Compound & Symmetry & System & Theory & Surface energy [J/m2] \\
\hline
(013)-oriented orthorhombic Al5NiFe surface & Amm2 & ISPIN = 1 & r2SCAN meta-GGA & 1.61 \\
(116)-oriented chalcopyrite ZnGeSb2 surface & I-42d & - & DFT (PBEsol) & 0.56 \\